First-principles data

PBEsol run on Al2B2AsP2Sb [P1] finished: lattice parameter a = 3.526 angstrom, b = 6.435 angstrom, c-axis length = 6.596 angstrom, crystal density = 3.913 g/cm³, nearest-neighbor distance averaged over all atoms = 2.135 angstrom, average nearest-neighbor distance for arsenic atoms = 2.096 angstrom
PBE+D3(BJ) run on trigonal SnZrS4 [#156], As_S defect (site 7 of 8), doped with 4.17% arsenic finished: lattice parameter a = 3.654 angstrom, c-axis length = 23.07 angstrom, ⟨dNN⟩ (dopant site, 3-fold coordination) = 2.683 angstrom, ΔV_atom/V_atom = -0.563 %